{"formula": "BiMnSe3(100) surface", "sg": "P2_1/m", "case": "thickness t = 12.0 Å", "xc": "mBEEF", "remark": "doubtful: it includes the strain energy of another functional's geometry", "surface energy γ [J m⁻²]": 0.00}
{"formula": "Ba2CaAg2S4(010) surface", "sg": "C2/m", "case": "thickness t = 4.0 Å", "xc": "SOGGA", "remark": "doubtful: it includes the strain energy of another functional's geometry", "surface energy γ [J m⁻²]": 0.51}